Simulation summary

At the r2SCAN meta-GGA level, ScZnGaSi in Pmmm shows a width of the energy range where the principal components of Re ε differ in sign of 0.00 eV and an absorptive part ε2 of the interband dielectric function averaged from 800 to 2500 nm of 23.
According to r2SCAN meta-GGA, intermetallic Sr2AgZn3 in Cm, monoclinic has a width of the energy range where the principal components of Re ε differ in sign of 0.00 eV and an absorptive part ε2 of the interband dielectric function averaged from 800 to 2500 nm of 41.
At the r2SCAN meta-GGA level, intermetallic PdAuGa2 in P2_1/m, monoclinic shows a width of the energy range where the principal components of Re ε differ in sign of 0.00 eV and an absorptive part ε2 of the interband dielectric function averaged from 800 to 2500 nm of 33.
According to r2SCAN meta-GGA, intermetallic Ni5Al in P-62m, hexagonal has a width of the energy range where the principal components of Re ε differ in sign of 0.00 eV and an absorptive part ε2 of the interband dielectric function averaged from 800 to 2500 nm of 41.
At the r2SCAN meta-GGA level, the lanthanum palladium germanide LaPd3Ge2 in P6_3/mmc, hexagonal shows a width of the energy range where the principal components of Re ε differ in sign of 0.00 eV and an absorptive part ε2 of the interband dielectric function averaged from 800 to 2500 nm of 30.
At the r2SCAN meta-GGA level, intermetallic MnZn in P4/nmm, tetragonal shows a width of the energy range where the principal components of Re ε differ in sign of 0.00 eV and an absorptive part ε2 of the interband dielectric function averaged from 800 to 2500 nm of 31.
According to r2SCAN meta-GGA, intermetallic CaPtIn5 in P4/mmm, tetragonal has a width of the energy range where the principal components of Re ε differ in sign of 0.00 eV and an absorptive part ε2 of the interband dielectric function averaged from 800 to 2500 nm of 45.
According to r2SCAN meta-GGA, intermetallic ScRh6Sn4 in P-6m2, hexagonal has a width of the energy range where the principal components of Re ε differ in sign of 0.00 eV and an absorptive part ε2 of the interband dielectric function averaged from 800 to 2500 nm of 39.
According to r2SCAN meta-GGA, Nb2NiSn in P4/mmm has a width of the energy range where the principal components of Re ε differ in sign of 0.00 eV and an absorptive part ε2 of the interband dielectric function averaged from 800 to 2500 nm of 38.
At the r2SCAN meta-GGA level, intermetallic TiNb10 in C2/m, monoclinic shows a width of the energy range where the principal components of Re ε differ in sign of 0.00 eV and an absorptive part ε2 of the interband dielectric function averaged from 800 to 2500 nm of 27.
At the r2SCAN meta-GGA level, YSc2Au4In in R-3m shows a width of the energy range where the principal components of Re ε differ in sign of 0.00 eV and an absorptive part ε2 of the interband dielectric function averaged from 800 to 2500 nm of 45.
According to r2SCAN meta-GGA, intermetallic Sr2Rh3Ga5 in Ibam, orthorhombic has a width of the energy range where the principal components of Re ε differ in sign of 0.00 eV and an absorptive part ε2 of the interband dielectric function averaged from 800 to 2500 nm of 39.
According to r2SCAN meta-GGA, Ca2PtAl3 in P63/mmc has a width of the energy range where the principal components of Re ε differ in sign of 0.00 eV and an absorptive part ε2 of the interband dielectric function averaged from 800 to 2500 nm of 24.
At the r2SCAN meta-GGA level, intermetallic Mg2PdAl6 in P-3m1, trigonal shows a width of the energy range where the principal components of Re ε differ in sign of 0.00 eV and an absorptive part ε2 of the interband dielectric function averaged from 800 to 2500 nm of 58.
At the r2SCAN meta-GGA level, ZrTiCSb in P-6m2, hexagonal shows a width of the energy range where the principal components of Re ε differ in sign of 0.00 eV and an absorptive part ε2 of the interband dielectric function averaged from 800 to 2500 nm of 31.
At the r2SCAN meta-GGA level, Sc2MgN in Cmcm shows a width of the energy range where the principal components of Re ε differ in sign of 0.00 eV and an absorptive part ε2 of the interband dielectric function averaged from 800 to 2500 nm of 24.